HSE06 gives O vacancy with added H near the amorphous ZrO2/amorphous Al2O3 interface (0.1 Å into the a-Al2O3 from interface 1) (remark: one site in one model; not checked against measurements) a binding energy (positive if bound) relative to interstitial H 5.8 Å into the amorphous ZrO2 (Fermi level at the CBM of amorphous ZrO2) of 0.20 eV.